First-principles data

| Compound | Symmetry | System | Method | Remark | Result |
|---|---|---|---|---|---|
| theta-Al2O3 | - | O-site N (N_O), charge 0, spin 1/2, on the O site with 3 Al at a mean 1.79 Å, about Cs symmetry, nucleus: Al with 5 O at 1.88 to 2.02 Å and 1 N at 1.91 Å, 1.91 Å from the atom with the most spin | r²SCAN on HSE06 geometries | - | quadrupole coupling eQVzz/h of ²⁷Al -7.17 MHz; net spin on the atom (in its Voronoi cell) -0.003 electrons |
| wurtzite AlN | P63mc | O on N's site next to a vacancy of Al, charge +1, spin 3/2, about Cs symmetry, nucleus: Al with 4 N at 1.87 to 1.88 Å, 1.88 Å from the atom with the most spin, mean of 2 alike, the higher in isotropic coupling's size of 2 such | HSE06 | a state with opposed spins is lower; the ground state is unsure; the sign means little, as η is near 1 | quadrupole coupling eQVzz/h of ²⁷Al -2.80 MHz; field-gradient asymmetry η 0.93 |